Computed values

crystal	space group	case	theory	remark	total spin magnetic moment of the cell [μB]	largest atomic spin magnetic moment [μB]
Ba4NiO6	R-3c, rhombohedral	neutral Ni vacancy, 44-atom cell	DFT-PBEsol	doubtful: the moment doesn't fit the electron count, so bands are partly filled on this k-mesh	3.681	0.197